DFT results

Ga3ZnBa (#119) was studied in r2SCAN+rVV10, where its atomic volume equals 22 A^3/atom.
ZrAu (P4/nmm) was studied in DFT-r2SCAN, where its Debye temperature from elastic constants equals 275.8 K.
BiAlSe2 (#15) was studied in DFT-r2SCAN, where its calculated density equals 6.490 g/cm3, its mean nearest-neighbor separation equals 2.621 Å, its cell parameter a equals 17.32 Å, its lattice parameter b equals 3.682 Å, its c lattice constant equals 6.370 Å and its β (conventional cell) equals 97.08 deg.
VCu2RbS4 (#40) (+6.75% shear strain between [100] and [010]) was studied in MACE-MPA-0 (machine-learned potential), where its lowest optical phonon frequency at Γ (imaginary shown as negative) equals 37.40 1/cm.
HfSeTe (#156) (at 1.5 GPa) was studied in DFT (LDA), where its D(E) averaged from about 0.2 eV below to about 0.2 eV above E_F equals 0.220 states/eV per atom and its Fermi velocity averaged over the Fermi surface equals 3.771 10⁵ m/s.
Within rev-vdW-DF2, HfWS2Se2 (#160) (remark: doubtful: it includes the strain energy of another functional's geometry) is found to have a formation energy of -1.0 eV/atom.
Within LAK, Zn4PbTe2Se3 (#8) is found to have a calculated direct band gap of 2.118 eV.
Pt (P63/mmc) was studied in DFT-PBEsol, where its D(E) averaged from about 0.2 eV below to about 0.2 eV above E_F equals 1.753 states/eV per atom and its Fermi velocity averaged over the Fermi surface equals 3.365 10⁵ m/s.
Within DFT-PBEsol, Ga2Ag2S3Te (#5) (+3% biaxial strain in the (001) plane) is found to have an atomic volume of 23 A^3/atom.
Within HSE12s, NbTaSi2C4 (#156) is found to have a calculated electronic band gap of 0.0 eV.
AgMgBa (#187) was studied in DFT-r2SCAN, where its formation energy equals -0.1 eV/atom.
Ba2TaSnO6 (P4/mmm) (+1.5% uniaxial strain along [110]) was studied in HISS, where its atomic volume equals 14 A^3/atom.
Within DFT-r2SCAN, Cu3Na2KP2 (#166) is found to have a cell parameter a of 5.264 Å, a c lattice constant of 19.45 Å, a calculated density of 3.605 g/cm3 and a mean nearest-neighbor separation of 2.584 Å.
LaHBrI (#160) (at 1.5 GPa) was studied in rVV10, where its lowest optical phonon frequency at Γ (imaginary shown as negative) equals 83.68 1/cm.
Ga3Rh4Ge (#123) was studied in DFT-PBEsol, where its elastic constant C33 equals 245.7 GPa, its elastic constant C44 equals 66.13 GPa, its Poisson's ratio (Voigt–Reuss–Hill average) equals 0.369, its speed of sound (longitudinal, polycrystalline) equals 5.201 km/s, its polycrystalline shear wave velocity equals 2.368 km/s and its Debye temperature from elastic constants equals 333.1 K.
TaCo5 (Cmmm) was studied in DFT (LDA), where its D(E) averaged from about 0.4 eV below to about 0.4 eV above E_F equals 1.253 states/eV per atom, its spin polarization P close to the Fermi level equals -26.67 % and its maximum atom-resolved spin moment equals 1.179 Bohr magnetons.